Simulation summary

gaseous ZrCl4(NMe3), name: tetrachloro(trimethylamine)zirconium by binary-encounter-Bethe (BEB) theory on G0W0 levels//ωB97X-D3(BJ) (remark: not checked against measurements) -> electron-impact ionization rate coefficient (Maxwellian electrons, kT = 2 eV) 5.2e-16 m³/s, electron-impact ionization rate coefficient (Maxwellian electrons, kT = 3 eV) 5.1e-15 m³/s, electron-impact ionization rate coefficient (Maxwellian electrons, kT = 5 eV) 3.7e-14 m³/s, electron-impact ionization rate coefficient (Maxwellian electrons, kT = 10 eV) 2e-13 m³/s
gaseous i-Si4H10, name: isotetrasilane by binary-encounter-Bethe (BEB) theory on G0W0 levels//ωB97X-D3(BJ) (remark: not checked against measurements) -> electron-impact ionization rate coefficient (Maxwellian electrons, kT = 2 eV) 5.4e-16 m³/s, electron-impact ionization rate coefficient (Maxwellian electrons, kT = 3 eV) 4.6e-15 m³/s, electron-impact ionization rate coefficient (Maxwellian electrons, kT = 5 eV) 3e-14 m³/s, electron-impact ionization rate coefficient (Maxwellian electrons, kT = 10 eV) 1.5e-13 m³/s
gaseous BF3(OMe2), name: (dimethyl ether)trifluoroboron by binary-encounter-Bethe (BEB) theory on G0W0 levels//ωB97X-D3(BJ) (remark: not checked against measurements) -> electron-impact ionization rate coefficient (Maxwellian electrons, kT = 2 eV) 4.8e-17 m³/s, electron-impact ionization rate coefficient (Maxwellian electrons, kT = 3 eV) 7.2e-16 m³/s, electron-impact ionization rate coefficient (Maxwellian electrons, kT = 5 eV) 7.6e-15 m³/s, electron-impact ionization rate coefficient (Maxwellian electrons, kT = 10 eV) 5.7e-14 m³/s
gaseous Ir(SiH3), name: (silyl)iridium by binary-encounter-Bethe (BEB) theory on Hartree-Fock orbitals with an ωB97M-V threshold (remark: not checked against measurements) -> electron-impact ionization rate coefficient (Maxwellian electrons, kT = 2 eV) 6.6e-16 m³/s, electron-impact ionization rate coefficient (Maxwellian electrons, kT = 3 eV) 4.4e-15 m³/s, electron-impact ionization rate coefficient (Maxwellian electrons, kT = 5 eV) 2.4e-14 m³/s
gaseous CF3Cl, name: chlorotrifluoromethane by binary-encounter-Bethe (BEB) theory on G0W0 levels//ωB97X-D3(BJ) (remark: not checked against measurements) -> electron-impact ionization rate coefficient (Maxwellian electrons, kT = 2 eV) 3.8e-17 m³/s, electron-impact ionization rate coefficient (Maxwellian electrons, kT = 3 eV) 5.1e-16 m³/s, electron-impact ionization rate coefficient (Maxwellian electrons, kT = 5 eV) 5e-15 m³/s, electron-impact ionization rate coefficient (Maxwellian electrons, kT = 10 eV) 3.6e-14 m³/s
gaseous SiH3(OiPr), name: isopropoxysilane by binary-encounter-Bethe (BEB) theory on G0W0 levels//ωB97X-D3(BJ) (remark: not checked against measurements) -> electron-impact ionization rate coefficient (Maxwellian electrons, kT = 2 eV) 2e-16 m³/s, electron-impact ionization rate coefficient (Maxwellian electrons, kT = 3 eV) 2.1e-15 m³/s, electron-impact ionization rate coefficient (Maxwellian electrons, kT = 5 eV) 1.6e-14 m³/s, electron-impact ionization rate coefficient (Maxwellian electrons, kT = 10 eV) 9.3e-14 m³/s
gaseous TiOBr2, name: dibromooxotitanium by binary-encounter-Bethe (BEB) theory on G0W0 levels//ωB97X-D3(BJ) (remark: not checked against measurements) -> electron-impact ionization rate coefficient (Maxwellian electrons, kT = 2 eV) 3.2e-16 m³/s, electron-impact ionization rate coefficient (Maxwellian electrons, kT = 3 eV) 2.9e-15 m³/s, electron-impact ionization rate coefficient (Maxwellian electrons, kT = 5 eV) 2e-14 m³/s, electron-impact ionization rate coefficient (Maxwellian electrons, kT = 10 eV) 9.9e-14 m³/s
gaseous Ru(CO)4(py), name: tetracarbonyl(pyridine)ruthenium by binary-encounter-Bethe (BEB) theory on Hartree-Fock orbitals with an ωB97M-V threshold (remark: not checked against measurements) -> electron-impact ionization rate coefficient (Maxwellian electrons, kT = 2 eV) 9.9e-16 m³/s, electron-impact ionization rate coefficient (Maxwellian electrons, kT = 3 eV) 5.9e-15 m³/s, electron-impact ionization rate coefficient (Maxwellian electrons, kT = 5 eV) 3.3e-14 m³/s, electron-impact ionization rate coefficient (Maxwellian electrons, kT = 10 eV) 1.7e-13 m³/s
gaseous CuCp2, name: bis(cyclopentadienyl)copper by binary-encounter-Bethe (BEB) theory on G0W0 levels//ωB97X-D3(BJ) (remark: not checked against measurements) -> electron-impact ionization rate coefficient (Maxwellian electrons, kT = 2 eV) 1.4e-15 m³/s, electron-impact ionization rate coefficient (Maxwellian electrons, kT = 3 eV) 8.4e-15 m³/s, electron-impact ionization rate coefficient (Maxwellian electrons, kT = 5 eV) 4.4e-14 m³/s, electron-impact ionization rate coefficient (Maxwellian electrons, kT = 10 eV) 2e-13 m³/s
gaseous RuCl3(OH), name: trichloro(hydroxo)ruthenium by binary-encounter-Bethe (BEB) theory on G0W0 levels//ωB97X-D3(BJ) (remark: not checked against measurements) -> electron-impact ionization rate coefficient (Maxwellian electrons, kT = 2 eV) 3.7e-16 m³/s, electron-impact ionization rate coefficient (Maxwellian electrons, kT = 3 eV) 3.3e-15 m³/s, electron-impact ionization rate coefficient (Maxwellian electrons, kT = 5 eV) 2.3e-14 m³/s, electron-impact ionization rate coefficient (Maxwellian electrons, kT = 10 eV) 1.2e-13 m³/s
gaseous MnI(CO)4, name: tetracarbonyliodomanganese by binary-encounter-Bethe (BEB) theory on G0W0 levels//ωB97X-D3(BJ) (remark: not checked against measurements) -> electron-impact ionization rate coefficient (Maxwellian electrons, kT = 2 eV) 7.6e-16 m³/s, electron-impact ionization rate coefficient (Maxwellian electrons, kT = 3 eV) 5e-15 m³/s, electron-impact ionization rate coefficient (Maxwellian electrons, kT = 5 eV) 2.8e-14 m³/s, electron-impact ionization rate coefficient (Maxwellian electrons, kT = 10 eV) 1.4e-13 m³/s
gaseous GaMe(OH2), name: aqua(methyl)gallium by binary-encounter-Bethe (BEB) theory on G0W0 levels//ωB97X-D3(BJ) (remark: not checked against measurements) -> electron-impact ionization rate coefficient (Maxwellian electrons, kT = 2 eV) 9e-16 m³/s, electron-impact ionization rate coefficient (Maxwellian electrons, kT = 3 eV) 4.5e-15 m³/s, electron-impact ionization rate coefficient (Maxwellian electrons, kT = 5 eV) 2e-14 m³/s, electron-impact ionization rate coefficient (Maxwellian electrons, kT = 10 eV) 8.2e-14 m³/s
gaseous FeF2(CO)4, name: tetracarbonyldifluoroiron by binary-encounter-Bethe (BEB) theory on G0W0 levels//ωB97X-D3(BJ) (remark: not checked against measurements; a ground state's spin is unsure) -> electron-impact ionization rate coefficient (Maxwellian electrons, kT = 2 eV) 2e-16 m³/s, electron-impact ionization rate coefficient (Maxwellian electrons, kT = 3 eV) 1.9e-15 m³/s, electron-impact ionization rate coefficient (Maxwellian electrons, kT = 5 eV) 1.5e-14 m³/s, electron-impact ionization rate coefficient (Maxwellian electrons, kT = 10 eV) 9.1e-14 m³/s
gaseous TiCl(NH2), name: amidochlorotitanium by binary-encounter-Bethe (BEB) theory on G0W0 levels//ωB97X-D3(BJ) (remark: not checked against measurements) -> electron-impact ionization rate coefficient (Maxwellian electrons, kT = 2 eV) 5.6e-16 m³/s, electron-impact ionization rate coefficient (Maxwellian electrons, kT = 3 eV) 3.7e-15 m³/s, electron-impact ionization rate coefficient (Maxwellian electrons, kT = 5 eV) 2e-14 m³/s, electron-impact ionization rate coefficient (Maxwellian electrons, kT = 10 eV) 8.8e-14 m³/s
gaseous Si(nPr)(OMe)3, name: trimethoxy(propyl)silane by binary-encounter-Bethe (BEB) theory on G0W0 levels//ωB97X-D3(BJ) (remark: not checked against measurements) -> electron-impact ionization rate coefficient (Maxwellian electrons, kT = 2 eV) 3.9e-16 m³/s, electron-impact ionization rate coefficient (Maxwellian electrons, kT = 3 eV) 3.8e-15 m³/s, electron-impact ionization rate coefficient (Maxwellian electrons, kT = 5 eV) 2.8e-14 m³/s, electron-impact ionization rate coefficient (Maxwellian electrons, kT = 10 eV) 1.6e-13 m³/s
gaseous Se(SiH3)Cl, name: chloro(silyl)selenium by binary-encounter-Bethe (BEB) theory on G0W0 levels//ωB97X-D3(BJ) (remark: not checked against measurements) -> electron-impact ionization rate coefficient (Maxwellian electrons, kT = 2 eV) 4.2e-16 m³/s, electron-impact ionization rate coefficient (Maxwellian electrons, kT = 3 eV) 3.3e-15 m³/s, electron-impact ionization rate coefficient (Maxwellian electrons, kT = 5 eV) 2e-14 m³/s, electron-impact ionization rate coefficient (Maxwellian electrons, kT = 10 eV) 9.9e-14 m³/s
gaseous GaMe2(NEt2), name: (diethylamido)dimethylgallium by binary-encounter-Bethe (BEB) theory on G0W0 levels//ωB97X-D3(BJ) (remark: not checked against measurements) -> electron-impact ionization rate coefficient (Maxwellian electrons, kT = 2 eV) 7.1e-16 m³/s, electron-impact ionization rate coefficient (Maxwellian electrons, kT = 3 eV) 5.2e-15 m³/s, electron-impact ionization rate coefficient (Maxwellian electrons, kT = 5 eV) 3.3e-14 m³/s, electron-impact ionization rate coefficient (Maxwellian electrons, kT = 10 eV) 1.7e-13 m³/s
gaseous GaCl2(hmds), name: (bis(trimethylsilyl)amido)dichlorogallium by binary-encounter-Bethe (BEB) theory on Hartree-Fock orbitals with an ωB97M-V threshold (remark: not checked against measurements) -> electron-impact ionization rate coefficient (Maxwellian electrons, kT = 2 eV) 5.1e-16 m³/s, electron-impact ionization rate coefficient (Maxwellian electrons, kT = 3 eV) 4.9e-15 m³/s, electron-impact ionization rate coefficient (Maxwellian electrons, kT = 5 eV) 3.7e-14 m³/s, electron-impact ionization rate coefficient (Maxwellian electrons, kT = 10 eV) 2.1e-13 m³/s
gaseous BrF5, name: bromine pentafluoride by binary-encounter-Bethe (BEB) theory on G0W0 levels//ωB97X-D3(BJ) (remark: not checked against measurements) -> electron-impact ionization rate coefficient (Maxwellian electrons, kT = 2 eV) 2e-17 m³/s, electron-impact ionization rate coefficient (Maxwellian electrons, kT = 3 eV) 3.6e-16 m³/s, electron-impact ionization rate coefficient (Maxwellian electrons, kT = 5 eV) 4.4e-15 m³/s, electron-impact ionization rate coefficient (Maxwellian electrons, kT = 10 eV) 3.6e-14 m³/s
gaseous Ge(OH)(hfac), name: (hexafluoroacetylacetonato)(hydroxo)germanium by binary-encounter-Bethe (BEB) theory on G0W0 levels//ωB97X-D3(BJ) (remark: not checked against measurements) -> electron-impact ionization rate coefficient (Maxwellian electrons, kT = 2 eV) 2.6e-16 m³/s, electron-impact ionization rate coefficient (Maxwellian electrons, kT = 3 eV) 2.4e-15 m³/s, electron-impact ionization rate coefficient (Maxwellian electrons, kT = 5 eV) 1.9e-14 m³/s, electron-impact ionization rate coefficient (Maxwellian electrons, kT = 10 eV) 1.2e-13 m³/s
gaseous SiHF2Br, name: bromodifluorosilane by binary-encounter-Bethe (BEB) theory on G0W0 levels//ωB97X-D3(BJ) (remark: not checked against measurements) -> electron-impact ionization rate coefficient (Maxwellian electrons, kT = 2 eV) 1.1e-16 m³/s, electron-impact ionization rate coefficient (Maxwellian electrons, kT = 3 eV) 1.1e-15 m³/s, electron-impact ionization rate coefficient (Maxwellian electrons, kT = 5 eV) 8.9e-15 m³/s, electron-impact ionization rate coefficient (Maxwellian electrons, kT = 10 eV) 5.3e-14 m³/s
gaseous AuCl(NH3), name: amminechlorogold by binary-encounter-Bethe (BEB) theory on G0W0 levels//ωB97X-D3(BJ) (remark: not checked against measurements) -> electron-impact ionization rate coefficient (Maxwellian electrons, kT = 2 eV) 6.5e-16 m³/s, electron-impact ionization rate coefficient (Maxwellian electrons, kT = 3 eV) 4.6e-15 m³/s, electron-impact ionization rate coefficient (Maxwellian electrons, kT = 5 eV) 2.5e-14 m³/s, electron-impact ionization rate coefficient (Maxwellian electrons, kT = 10 eV) 1.1e-13 m³/s
gaseous MgH(OH), name: hydrido(hydroxo)magnesium by binary-encounter-Bethe (BEB) theory on G0W0 levels//ωB97X-D3(BJ) (remark: not checked against measurements) -> electron-impact ionization rate coefficient (Maxwellian electrons, kT = 2 eV) 2e-16 m³/s, electron-impact ionization rate coefficient (Maxwellian electrons, kT = 3 eV) 1.6e-15 m³/s, electron-impact ionization rate coefficient (Maxwellian electrons, kT = 5 eV) 9.8e-15 m³/s, electron-impact ionization rate coefficient (Maxwellian electrons, kT = 10 eV) 4.5e-14 m³/s
gaseous W(CO)5, name: pentacarbonyltungsten by binary-encounter-Bethe (BEB) theory on G0W0 levels//ωB97X-D3(BJ) (remark: not checked against measurements) -> electron-impact ionization rate coefficient (Maxwellian electrons, kT = 2 eV) 1e-15 m³/s, electron-impact ionization rate coefficient (Maxwellian electrons, kT = 3 eV) 5.8e-15 m³/s, electron-impact ionization rate coefficient (Maxwellian electrons, kT = 5 eV) 3e-14 m³/s, electron-impact ionization rate coefficient (Maxwellian electrons, kT = 10 eV) 1.4e-13 m³/s
gaseous GeCl2(NH3), name: amminedichlorogermanium by binary-encounter-Bethe (BEB) theory on G0W0 levels//ωB97X-D3(BJ) (remark: not checked against measurements) -> electron-impact ionization rate coefficient (Maxwellian electrons, kT = 2 eV) 5.2e-16 m³/s, electron-impact ionization rate coefficient (Maxwellian electrons, kT = 3 eV) 4e-15 m³/s, electron-impact ionization rate coefficient (Maxwellian electrons, kT = 5 eV) 2.4e-14 m³/s, electron-impact ionization rate coefficient (Maxwellian electrons, kT = 10 eV) 1.1e-13 m³/s
gaseous InMe3(OH2), name: aquatrimethylindium by binary-encounter-Bethe (BEB) theory on G0W0 levels//ωB97X-D3(BJ) (remark: not checked against measurements) -> electron-impact ionization rate coefficient (Maxwellian electrons, kT = 2 eV) 6e-16 m³/s, electron-impact ionization rate coefficient (Maxwellian electrons, kT = 3 eV) 4.3e-15 m³/s, electron-impact ionization rate coefficient (Maxwellian electrons, kT = 5 eV) 2.5e-14 m³/s, electron-impact ionization rate coefficient (Maxwellian electrons, kT = 10 eV) 1.3e-13 m³/s
gaseous Hf(MeCp)(NMe2), name: (dimethylamido)(methylcyclopentadienyl)hafnium by binary-encounter-Bethe (BEB) theory on G0W0 levels//ωB97X-D3(BJ) (remark: not checked against measurements; a ground state's spin is unsure; spin-contaminated) -> electron-impact ionization rate coefficient (Maxwellian electrons, kT = 2 eV) 3.8e-15 m³/s, electron-impact ionization rate coefficient (Maxwellian electrons, kT = 3 eV) 1.6e-14 m³/s, electron-impact ionization rate coefficient (Maxwellian electrons, kT = 5 eV) 6.8e-14 m³/s, electron-impact ionization rate coefficient (Maxwellian electrons, kT = 10 eV) 2.6e-13 m³/s
gaseous Ge(dmae)2, name: bis(2-dimethylaminoethoxo)germanium by binary-encounter-Bethe (BEB) theory on G0W0 levels//ωB97X-D3(BJ) (remark: not checked against measurements) -> electron-impact ionization rate coefficient (Maxwellian electrons, kT = 2 eV) 1.4e-15 m³/s, electron-impact ionization rate coefficient (Maxwellian electrons, kT = 3 eV) 9.3e-15 m³/s, electron-impact ionization rate coefficient (Maxwellian electrons, kT = 5 eV) 5.3e-14 m³/s, electron-impact ionization rate coefficient (Maxwellian electrons, kT = 10 eV) 2.6e-13 m³/s
gaseous P(OMe)2, name: dimethoxophosphorus by binary-encounter-Bethe (BEB) theory on G0W0 levels//ωB97X-D3(BJ) (remark: not checked against measurements) -> electron-impact ionization rate coefficient (Maxwellian electrons, kT = 2 eV) 4.3e-16 m³/s, electron-impact ionization rate coefficient (Maxwellian electrons, kT = 3 eV) 2.8e-15 m³/s, electron-impact ionization rate coefficient (Maxwellian electrons, kT = 5 eV) 1.7e-14 m³/s, electron-impact ionization rate coefficient (Maxwellian electrons, kT = 10 eV) 8.6e-14 m³/s
gaseous Cu(acac)(NH3), name: (acetylacetonato)(ammine)copper by binary-encounter-Bethe (BEB) theory on G0W0 levels//ωB97X-D3(BJ) (remark: not checked against measurements) -> electron-impact ionization rate coefficient (Maxwellian electrons, kT = 2 eV) 1.1e-15 m³/s, electron-impact ionization rate coefficient (Maxwellian electrons, kT = 3 eV) 6.5e-15 m³/s, electron-impact ionization rate coefficient (Maxwellian electrons, kT = 5 eV) 3.5e-14 m³/s, electron-impact ionization rate coefficient (Maxwellian electrons, kT = 10 eV) 1.7e-13 m³/s
gaseous Rh(Me-amd), name: (N,N'-dimethylacetamidinato)rhodium by binary-encounter-Bethe (BEB) theory on Hartree-Fock orbitals with an ωB97M-V threshold (remark: not checked against measurements; a ground state's spin is unsure) -> electron-impact ionization rate coefficient (Maxwellian electrons, kT = 2 eV) 1.6e-15 m³/s, electron-impact ionization rate coefficient (Maxwellian electrons, kT = 3 eV) 8.2e-15 m³/s
gaseous MoCp2H2, name: bis(cyclopentadienyl)dihydridomolybdenum by binary-encounter-Bethe (BEB) theory on G0W0 levels//ωB97X-D3(BJ) (remark: not checked against measurements) -> electron-impact ionization rate coefficient (Maxwellian electrons, kT = 2 eV) 2.4e-15 m³/s, electron-impact ionization rate coefficient (Maxwellian electrons, kT = 3 eV) 1.3e-14 m³/s, electron-impact ionization rate coefficient (Maxwellian electrons, kT = 5 eV) 6.2e-14 m³/s, electron-impact ionization rate coefficient (Maxwellian electrons, kT = 10 eV) 2.6e-13 m³/s